Computed values

When neutral interstitial B (B_i) in tetragonal NbMnAu2 (#123) (vs. pure elements, 32 atoms/cell) is calculated with r2SCAN (remark: doubtful: it includes the strain energy of another functional's geometry), the ΔEf is 1.9 eV. When a (010)-oriented surface of monoclinic Cs2WO2F4 (#12) (t_film = 12.3 Å) is calculated with r²SCAN+rVV10 (remark: doubtful: it includes the strain energy of another functional's geometry), the specific surface energy is 0.3 J m-2. When AgAuNi6In2 (Cm) is calculated with PBEsol, the E_f is 0.0 eV/atom. When a (010)-oriented surface of monoclinic InGaS2 (#15) (t_film = 11.9 Å) is calculated with r²SCAN+SOC, the calculated VBM–CBM gap is 0.5 eV. We ran HSE06 on a (110)-oriented surface of tetragonal Fe2HfF8 (#121) (t_film = 3.5 Å) and found that its net magnetization is 0.7 μB per atom. We ran PBEsol on Co17Sb (P-6m2) (far pair) and found that its near-Fermi-level density of states (DOS, window half-width ≈ 0.4 eV) is 1.038 states/eV per atom, its spin polarization near the Fermi level is -48.37 %, its maximum local spin moment is 1.674 μB and its pair binding energy (negative = bound) is 0.207 eV. We ran r2SCAN on a neutral Ge-on-Rh antisite in La5Rh2Ge (Fmmm) (32-atom cell, from the pure elements) and found that its ΔEf is -0.5 eV. We ran optB88-vdW on SnPtGe (F-43m) and found that its lowest Γ-point phonon frequency excluding acoustic modes (imaginary reported as negative) is 121.2 cm^-1. When a neutral missing Zn atom (v_Zn) (site 2 of 2) in monoclinic MnZn2O3 (#9) (36-atom host supercell) is calculated with PBEsol (remark: doubtful: it relaxed to a cell whose proportions differ from the given one's by over 8%), the net spin magnetization integrated over the cell is 2 μB and the maximum local spin moment is 3.941 μB. We ran r2SCAN on tetragonal NpOSe (#129) (remark: doubtful: it includes the strain energy of another functional's geometry) and found that its E_f is -2.7 eV/atom. We ran r2SCAN on F at the O position (F_O) (next to 2 Ge and 1 Pd) in a sheet of Pd2GeO6 (1/30 substitution) and found that its calculated largest Eg near the Fermi energy is 0.972 eV and its calculated HOMO-LUMO energy gap ΔEHL is 0.972 eV. We ran r2SCAN on the (001) surface of Hf2Sb (I4/mmm) (14.2 Å film) and found that its specific surface energy is 2.5 J m-2. We ran PBEsol on a neutral Ge interstitial in Sn3GeO8 (Cm) (36-atom cell) (remark: doubtful: a label or description may not fit the structure that was computed) and found that its calculated largest Eg near the Fermi energy is 1.627 eV and its calculated HOMO-LUMO energy gap ΔEHL is 0.000 eV. When a (100)-oriented surface of monoclinic SnGe2Si2 (#12) (d_slab = 10.1 Å, hydrogen termination) is calculated with PBEsol, the E_vac − E_CBM is 3.9 eV. When Sn at the Bi position (Sn_Bi) in tetragonal NaMnBi (#129) (1/8 substitution) is calculated with HSE06 (remark: doubtful: it includes the strain energy of another functional's geometry), the substitutional energy is 1.3 eV. We ran PBEsol on a (010)-oriented surface of orthorhombic CsNa2H2F (#71) (t_film = 4.6 Å) and found that its specific surface energy is 0.2 J m-2.